DFT results

| crystal | space group | case | functional | surface energy [J/m²] |
|---|---|---|---|---|
| FeAu3 | P4/mmm | (111) surface | r²SCAN | 0.95 |
| Dy3Ir7B2 | R-3m | (10-17) surface | r²SCAN | 2.07 |
| calcium thiosilicate(100) slab | Pnma | - | r²SCAN | 0.60 |
| Ta$_4$Fe$_4$Si$_7$(211) slab | I4/mmm | - | r²SCAN | 2.32 |
| Na$_2$LiP$_3$O$_9$·4H$_2$O(001) slab | P$\bar{1}$ | - | r2SCAN+rVV10 | 0.26 |
| BiIn$_2$Se$_4$I(001) slab | Pnma | - | r2SCAN+rVV10 | 0.24 |
| Ga2SnGeS6 | Fdd2 | (100) surface | r2SCAN+rVV10 | 0.49 |
| HgSbAs(301) slab | I2$_1$2$_1$2$_1$ | - | r2SCAN+rVV10 | 0.48 |